{"compound": "YbNiSb", "space_group": "F-43m", "system": "-1.2% biaxial strain in the (001) plane", "method": "DFT (PBEsol)", "near-Fermi-level density of states (DOS, window half-width ≈ 0.2 eV) [states/eV per atom]": 0.993, "avg. Fermi velocity v_F [10⁵ m/s]": 3.096, "ΔE vs. the undeformed cell [meV/atom]": 3.695, "average in-plane stress (σ_xx + σ_yy)/2 (tensile > 0) [GPa]": -2.437}
{"compound": "B2 HfRu", "space_group": "Pm-3m", "method": "PW91", "near-Fermi-level density of states (DOS, window half-width ≈ 0.2 eV) [states/eV per atom]": 0.234, "avg. Fermi velocity v_F [10⁵ m/s]": 7.239}